MgCdZnTe3 [P63mc] by PET-OMAD-S (machine-learned potential) -> G_Hill 14.62 GPa, polycrystalline Young's modulus (Hill) 39.10 GPa, C11 59.74 GPa, C12 32.07 GPa, C13 26.08 GPa, C33 72.42 GPa